First-principles data

When a LaRu$_2$SiAs(100) slab in I4mm (6.3 Å thick film) is calculated with HSE06, the calculated energy gap is 0.00 eV. When a NiCuAl(110) slab in I4mm (4.1 Å thick film) is calculated with r2SCAN, the calculated energy gap is 0.00 eV. When a VSn$_2$(0001) slab in P6$_2$22 (12.1 Å thick film) is calculated with PBEsol+DMFT, the calculated energy gap is 0.00 eV. We ran HSE06 on a Ti$_6$RuFe(100) slab in I4/mmm (4.2 Å thick film) and found that its calculated energy gap is 0.00 eV.